Task: estimate the HSE06 result for polar orthorhombic (Pca21) HfO₂ with Gd on 6.25% of the cation sites and Nb on 6.25% of the cation sites (relaxed lattice parameters and positions (zero stress), one Hf₂₈Gd₂Nb₂O₆₄ SQS, no configurational averaging).
Answer: one third of the trace of the static dielectric tensor at fixed strain 22.5, static dielectric tensor component ε11 at fixed strain, with 1 along the long axis a 19.5, κ along b (static, fixed strain) 24.6 and static dielectric tensor component ε33 at fixed strain, with 3 along the polar axis c 23.3

Task: estimate the PBE0-D3(BJ) on r²SCAN+rVV10 geometries result for the reaction Sc-O + H2O → Sc-OH + H-O of one molecule with one Sc-O bond in amorphous Sc2O3 (at one 2.02 Å bond picked for a low transition state, with the attacked Sc bonded to 6 O, and the leaving O to 3 Sc at angles of 98° and 123° to the bond) (remark: a learned potential made the glass).
Answer: calculated electronic gap of the cell at k = 0 before the gas molecule enters 6.41 eV and calculated Γ-point band gap of the supercell in the pre-reaction complex 6.29 eV